Computed values

| formula | space group | functional | result |
|---|---|---|---|
| monoclinic Ag3SiF7 | Cm | r²SCAN shifted to the HSE06 gap | refractive index along a* (λ = 589 nm) 1.63; refractive index nb at 589 nm 1.68; refractive index n in the crystallographic c direction at λ = 589 nm 1.72 |
| tetragonal CaIn6Ga | P4/mmm | r2SCAN | Ca 3d projected DOS at the Fermi level (states/eV per Ca atom) 0.40; In 5s projected DOS at the Fermi level (states/eV per In atom) 0.099; In 5p projected DOS at the Fermi level (states/eV per In atom) 0.29; Ga 4s projected DOS at the Fermi level (states/eV per Ga atom) 0.089; Ga 4p projected DOS at the Fermi level (states/eV per Ga atom) 0.24 |